DFT results

r2SCAN predicts that BaZn2S3 (space group Cmc21) has a V/N of 25 Å³ per atom. r2SCAN gives the calcium manganese hafnium selenide CaMnHf2Se6 (space group P2_12_12_1) a computed direct gap E_g^dir of 1.03 eV. r2SCAN+DMFT at 600 K with a fixed double counting, paramagnetic gives FeCo3Ni2 (space group P-62m) (double counting: fixed, bands: r2scan, kelvin: 600) an E_g (DMFT, paramagnetic) of 0.0 eV, a maximum single-axis long-lived local moment of the paramagnetic phase from DMFT of 2.10 μ_B and a largest DMFT instantaneous local moment m_inst along the spin quantisation axis of 2.50 μ_B. r2SCAN predicts that the strontium cobalt phosphide Sr4CoP3 (space group P2_1/m) has a ΔH_f of -1.0 eV atom⁻¹. r2SCAN gives SrFe4Si2P2 (space group I4/mmm) a magnetic moment per atom of 0.0 μB per atom. r2SCAN+D4 predicts that C20H2O10N20Se18 (space group P-1) has a shear modulus of elasticity of 5 GPa and a Young's modulus of 12 GPa. r2SCAN+rVV10 predicts that the platinum titanium fluoride PtTiF7 (space group P1) has a ρ of 5.28 g/cm^3, an energy relative to the most stable decomposition products of 37 meV per atom and a cohesive energy of the solid of 4.52 eV atom⁻¹. HSE06 predicts that B34O9S28 (space group R3) has a computed energy band gap of 3.3 eV. r2SCAN+rVV10 predicts that the tin niobium fluoride SnNbF6 (space group I4/mmm) has a computed direct gap E_g^dir of 2.69 eV. r2SCAN gives the thallium gold sulfide TlAuS2 (space group Cmcm) a ρ of 6.67 g/cm^3, an energy relative to the most stable decomposition products of 50 meV per atom and a cohesive energy of the solid of 3.07 eV atom⁻¹. r2SCAN+rVV10 predicts that the iron chromium telluride FeCrTe5 (space group P2_1/c) has a V/N of 25 Å³ per atom. HSE06, with r2SCAN's spin-orbit correction predicts that Te2S6 (space group P21/c) (light: 450, lifetime: 1, gap: HSE06, bands: semilocal) has a computed band gap E_g in the photovoltaic cell of 2.21 eV. r2SCAN+D4 predicts that the bismuth zinc titanium oxide Bi2ZnTiO6 (space group Cm) has a B_0 of 33 GPa. r2SCAN predicts that Sr4SiSe2 (space group P2_1/m) has a magnetic moment per atom of 0.0 μB per atom. r2SCAN gives a (301) slab of Li-Pd-Al compound LiPd2Al (space group I4/mmm) a surface energy σ of 1.4 J m-2. r2SCAN predicts that Mg2InO4 (space group Cm) has a ΔH_f of -2.3 eV atom⁻¹.